Calculations on a surface Al atom (bonded to 3 O, and to F of the adsorbate; 0.4 Å above the adsorbate-free surface's top heavy atom; one of 2 alike) beside reacted NF3 (split into NO (with O from the slab, with no bond to the surface) and 3 × F (on Al)) on bare (0001) surface of α-Al2O3 (surface coverage 0.73 nm⁻²) with r2SCAN ΔSCF on r2SCAN+rVV10 geometries (remark: its lab check passed, but had no case like this; its calibration, in a metal, may not carry over; other products may be lower) yield an Al 2p3/2 core-level binding energy (CLBE, from the surface's pre-adsorption vacuum level, aligned to one measured peak) of 78.17 eV.

Calculations on a surface Al atom (bonded to H and 3 N; 0.1 Å above the adsorbate-free surface's top heavy atom) beside reacted H2 (split into H (on N) and H (on Al)) on bare AlN(10-10) (coverage 1.08 per nm²) with PBEsol ΔSCF on r2SCAN+rVV10 geometries (remark: its lab check passed, but had no case like this; its calibration, in a metal, may not carry over; other products may be lower) yield an Al 2p3/2 core-level binding energy (CLBE, from the surface's pre-adsorption vacuum level, aligned to one measured peak) of 77.23 eV.

With r2SCAN ΔSCF on r2SCAN+rVV10 geometries, we obtain for a surface Al atom (bonded to 6 Ni and 3 Al, and to N of the adsorbate; 0.2 Å above the adsorbate-free surface's top heavy atom) beside intact adsorbed SiH3(NEt2) on bare NiAl (110) substrate (surface coverage 1.08 nm⁻²) (remark: its lab check passed, but had no case like this; its calibration, in a metal, may not carry over) an Al 2p3/2 BE (vs. EF, one-point calibration to experiment) of 72.87 eV.

Calculations on a surface Al atom (bonded to 6 Al, and to F of the adsorbate; 0.4 Å above the adsorbate-free surface's top heavy atom; one of 2 alike) beside the adsorbed product of the step MoF6 → MoF5* + F* on bare Al(111) (coverage 0.91 per nm²) with RPBE ΔSCF on r2SCAN+rVV10 geometries (remark: its lab check passed, but had no case like this; the product may have lower forms) yield an Al 2p3/2 BE (vs. EF, one-point calibration to experiment) of 73.29 eV and an Al 2p3/2 core-level shift with respect to the substrate line of 0.64 eV.

Calculations on an Al atom (bonded to 3 C, and to 2 Ru and Al of the surface) of intact adsorbed AlEt3 on bare RuAl(110) (coverage 1.00 per nm²) with RPBE ΔSCF on r2SCAN+rVV10 geometries (remark: its lab check passed, but had no case like this; its calibration, in a metal, may not carry over) yield an Al 2p3/2 BE (vs. EF, one-point calibration to experiment) of 72.31 eV.